DFT results

YSc2Sn (P4/mmm, #123) by DFT (r2SCAN) => average atomic basin volume of yttrium from Bader analysis 20.4 Å^3, average atomic basin volume of scandium from Bader analysis 18.7 Å^3, average atomic basin volume of tin from Bader analysis 42.4 Å^3
AgGa8 (I4/mmm) by DFT (r2SCAN) => average atomic basin volume of silver from Bader analysis 18.6 Å^3, average atomic basin volume of gallium from Bader analysis 17.5 Å^3
Ag3Ni2F7 (I4/mmm, #139) by r2SCAN+U => average atomic basin volume of silver from Bader analysis 18.9 Å^3, average atomic basin volume of nickel from Bader analysis 8.1 Å^3, average atomic basin volume of fluorine from Bader analysis 11.8 Å^3
La2Am (R-3m, #166) by DFT (r2SCAN) => average atomic basin volume of lanthanum from Bader analysis 37.0 Å^3, average atomic basin volume of americium from Bader analysis 37.0 Å^3
Mg4Au3Bi (R-3m, #166) by DFT (r2SCAN) => average atomic basin volume of magnesium from Bader analysis 6.3 Å^3, average atomic basin volume of gold from Bader analysis 30.7 Å^3, average atomic basin volume of bismuth from Bader analysis 43.6 Å^3
InTeAt (P21/c, #14) by r2SCAN+rVV10 => average atomic basin volume of indium from Bader analysis 23.6 Å^3, average atomic basin volume of tellurium from Bader analysis 42.9 Å^3, average atomic basin volume of astatine from Bader analysis 54.8 Å^3
MgGeF6·6H2O (P21/c, #14) by r2SCAN+rVV10 => average atomic basin volume of magnesium from Bader analysis 4.5 Å^3, average atomic basin volume of germanium from Bader analysis 5.4 Å^3, average atomic basin volume of oxygen from Bader analysis 18.9 Å^3, average atomic basin volume of hydrogen from Bader analysis 1.8 Å^3, average atomic basin volume of fluorine from Bader analysis 15.3 Å^3
Hf2Nb4Ga3C3 (C2/c, #15) by DFT (r2SCAN) => average atomic basin volume of hafnium from Bader analysis 13.4 Å^3, average atomic basin volume of niobium from Bader analysis 13.8 Å^3, average atomic basin volume of gallium from Bader analysis 20.4 Å^3, average atomic basin volume of carbon from Bader analysis 11.9 Å^3
AgInAs2O7 (C2/c, #15) by DFT (r2SCAN) => average atomic basin volume of silver from Bader analysis 19.8 Å^3, average atomic basin volume of indium from Bader analysis 11.4 Å^3, average atomic basin volume of arsenic from Bader analysis 7.8 Å^3, average atomic basin volume of oxygen from Bader analysis 14.6 Å^3
Sc3Zr2Fe2 (C2/m) by DFT (r2SCAN) => average atomic basin volume of scandium from Bader analysis 13.8 Å^3, average atomic basin volume of zirconium from Bader analysis 23.2 Å^3, average atomic basin volume of iron from Bader analysis 26.2 Å^3
Tl2CdMoF6 (Fm-3m, #225) by r2SCAN+U => average atomic basin volume of thallium from Bader analysis 29.4 Å^3, average atomic basin volume of cadmium from Bader analysis 16.8 Å^3, average atomic basin volume of molybdenum from Bader analysis 12.5 Å^3, average atomic basin volume of fluorine from Bader analysis 14.2 Å^3
Sc6Hf3Zr (P21/m, #11) by DFT (r2SCAN) => average atomic basin volume of scandium from Bader analysis 15.7 Å^3, average atomic basin volume of hafnium from Bader analysis 35.2 Å^3, average atomic basin volume of zirconium from Bader analysis 36.2 Å^3
C8H20Cu4N2O18P4 (P-1, #2) by r2SCAN+rVV10 => average atomic basin volume of nitrogen from Bader analysis 12.2 Å^3, average atomic basin volume of hydrogen from Bader analysis 3.9 Å^3, average atomic basin volume of copper from Bader analysis 10.5 Å^3, average atomic basin volume of carbon from Bader analysis 9.3 Å^3, average atomic basin volume of phosphorus from Bader analysis 3.4 Å^3, average atomic basin volume of oxygen from Bader analysis 15.7 Å^3
MgCdSnF6 (P312, #149) by DFT (r2SCAN) => average atomic basin volume of magnesium from Bader analysis 4.5 Å^3, average atomic basin volume of cadmium from Bader analysis 14.7 Å^3, average atomic basin volume of tin from Bader analysis 20.3 Å^3, average atomic basin volume of fluorine from Bader analysis 15.6 Å^3
CuP4S3I (Cmce, #64) by r2SCAN+rVV10 => average atomic basin volume of copper from Bader analysis 14.7 Å^3, average atomic basin volume of phosphorus from Bader analysis 19.6 Å^3, average atomic basin volume of sulfur from Bader analysis 28.0 Å^3, average atomic basin volume of iodine from Bader analysis 40.3 Å^3
ScNb2Al (P4/mmm, #123) by DFT (r2SCAN) => average atomic basin volume of scandium from Bader analysis 11.1 Å^3, average atomic basin volume of niobium from Bader analysis 21.1 Å^3, average atomic basin volume of aluminum from Bader analysis 20.2 Å^3